sillimanite (Al2SiO5): calculated and measured properties

### Shear modulus
| source | value | notes |
|---|---|---|
| r2SCAN | 94 GPa | calculated |
| r2SCAN+rVV10 | 94 GPa | calculated |
| expt. | 95.1 GPa | sillimanite, single crystal, Voigt average of single-crystal stiffnesses, Brillouin scattering |
| expt. | 91.5 GPa | sillimanite, single crystal, 298 K, isotropic average |
| expt. | 92.86 GPa | sillimanite, single crystal, 298 K, Hill average from single-crystal elastic constants, Brillouin scattering |